TlAg₄CuSe₃ (C2/m) | DFT-HSE06 | calculated Eg: 0.44 eV
La3Ni2O7 (I4/mmm) | r²SCAN+U | density: 7.13 g/cm³ | ΔE vs. competing phases: 10 meV per atom | Fermi-level density of states: 0.11 per eV per atom